First-principles data

Compound; Symmetry; System; Method; Remark; Result
the gas-phase dissociative ionization e⁻ + Zr(vinyl)(OMe)3 → Zr(OMe)3⁺ + C2H3 + 2 e⁻; -; -; r2SCAN-D4//ωB97X-D3(BJ); not checked against measurements; thermochemical threshold at 0 K 9.04 eV
gaseous SiCl; -; name: chlorosilylidyne radical; PBE0-D3(BJ)//ωB97X-D3(BJ); not checked against measurements; "first vertical ionization energy 7.56 eV; EA (vertical) 1.14 eV; VDE (anion) 1.46 eV"
Rh; -; vacancy-silver pair (V_Rh–Ag_Rh), in the lowest-energy configuration along its migration path; PBEsol; this method missed its lab check; "minimum principal component of the elastic dipole tensor (positive = expansive) -4.6 eV; median of the three elastic dipole tensor eigenvalues (positive when the crystal tends to expand) -3.2 eV; maximum eigenvalue of the elastic dipole tensor Pij (positive = expansive) -2.3 eV"
a-Ga-Zn-O (Ga:Zn = 2:1) containing an O_i defect; -; site where it relaxes to a peroxide ion in the 0 charge state, one O coordinated to Ga at 2.04 and 2.21 Å, the other to Zn at 1.94 Å and Ga at 2.03 Å, Fermi level at the CBM, relative to ½O₂; HSE06; "a learned potential made the glass; not checked against measurements, and a related check on crystals missed; one site in one model"; "defect formation energy E^f[X^q] for q = 0 1.22 eV; defect formation energy E^f[X^q] for q = -2 -2.24 eV"
amorphous Si₃N₄ with 4.3 NH₂ and 4.3 NH per 100 Å² of surface; -; tetrakis(ethylmethylamido)hafnium adsorbed, A = 2.33 nm² per cell; rev-vdW-DF2//r2SCAN+rVV10; "not checked against measurements; one patch of a glass that a learned potential made; the slab has a lower form"; molecular adsorption energy (negative if bound) -0.99 eV
bond breaking in a free YO molecule to give neutral Y and O atoms; -; -; PBE0-D3(BJ)//ωB97X-D3(BJ); "not checked against measurements; an atom's spin-orbit lowering may be too small"; bond strength (BDE, 0 K) 7.13 eV
CoSi₂; -; (113) facet, CaF₂ structure, non-reconstructed, cut off-axis from (111), complete Si–Co–Si sandwich atop each terrace, step-edge termination of minimum PBEsol energy midway between the Si-rich and Co-rich limits, fewest neighbors on Si (5), 1 more Si per edge repeat than bulk and terraces account for; PBEsol; not checked against measurements; surface energy per unit area (chemical potentials midway between the pure elements' limits) 2.13 J m⁻²
B4C; Cm; interstitial Cu; HSE06; "a lower state may be missing; a further charge may be stable; this method missed its lab check"; "highest stable defect charge state 1 e; lower limit of the stable charge states -1 e"
two-atom system of uncharged Y and Hf in free space; -; zero of energy at infinitely separated atoms, lowest electronic state obtained; scalar-relativistic LDA; not checked against measurements; "V(r = 0.8 Å) 569.2 eV; V(r = 0.9 Å) 348.2 eV; V(r = 1 Å) 216.2 eV"
AlRu; #221; step running along the [001] direction on the (110) facet, unreconstructed, monatomic height; r2SCAN+rVV10 on rescaled PBEsol geometries; this method missed its lab check; line energy of an isolated step (extrapolated from terraces 6.3 to 14.7 Å wide) -108.1 meV/Å
amorphous InGaZnO4 (cooled at 3 K/ps); -; "Ga atom (bonded to 4 O; 3.95 Å from the defect) at an O vacancy (charge +2; the missing O was bonded to 2 In, 1 Ga and 1 Zn; nearest metals In at 2.3 Å, Zn at 2.4 Å, In at 2.4 Å, Ga at 2.7 Å and Zn at 3.2 Å)"; LAK on r2SCAN geometries; "such values missed their lab check; a learned potential made the glass"; ⁷¹Ga quadrupolar coupling constant C_Q -22.2 MHz
reactant complex of the gas-phase reaction MoOF4 + cyclo[NHSiH2NHSiH2] → MoO(cyclo[NSiH2NHSiH2])F3 + HF; -; "singlet; second reactant: a molecular model of a silazane ring of two Si; surface modeled: silicon nitride"; r2SCAN-D4//ωB97X-D3(BJ); "not checked against measurements; a structure keeps a stray imaginary mode"; 298 K enthalpy referenced to the isolated reactants -75.0 kJ/mol
In-Ga-Zn oxide (amorphous, 2:1:3 metal atomic ratio); -; Ga atom (bonded to 4 O at 1.84 to 1.89 Å) (the lower in coupling of 2 such), pristine structure from quench run 2; HSE06 on r2SCAN geometries; "such values missed their lab check; a learned potential made the glass"; ⁷¹Ga quadrupolar coupling constant C_Q -10.9 MHz
Cu(111) (clean surface); -; "surface Cu atom (bonded to 9 Cu, and to Ge of the adsorbate; level with the adsorbate-free surface's top heavy atom; one of 2 alike) beside reacted GeH4 (split into GeH3 (on Cu) and H (on Cu)), surface coverage 1.14 nm⁻²"; r2SCAN ΔSCF on r2SCAN+rVV10 geometries; "its lab check passed, but had no case like this; other products may be lower"; "Cu 2p3/2 binding energy (referenced to the Fermi level, calibrated to one measured line) 932.71 eV; copper 2p3/2 core-electron binding energy shift (ΔCEBE) from the same level in the substrate -0.10 eV; initial-state contribution to the Cu 2p3/2 core-level shift relative to the substrate peak -0.17 eV; final-state relaxation term in BE(Cu 2p3/2) − BE(substrate Cu 2p3/2) 0.07 eV"
the reaction CHCHCO* + O* → CCHCO* + OH* on Ni(111); -; -; harmonic transition-state theory on optB88-vdW//rev-vdW-DF2; the same calculation in rev-vdW-DF2 missed its lab check on barriers; "base-10 logarithm of the per-site forward rate constant in s⁻¹ at 200 °C and unit coverages -0.5; base-10 logarithm of the per-site forward rate constant in s⁻¹ at 300 °C and unit coverages 1.9; base-10 logarithm of the per-site forward rate constant in s⁻¹ at 400 °C and unit coverages 3.6; log10 of the reverse rate constant in s⁻¹ at 300 °C, per site at unit coverages 4.4"
solid ZrF4; -; framework structure, space group P42/m, 8 formula units per primitive cell; rev-vdW-DF2; -; "volumetric mass density 4.531 g cm⁻³; lattice constant a 7.948 Å; lattice constant c 7.761 Å; wavenumber of the lowest-lying optical phonon at the Brillouin zone center 73 cm-1"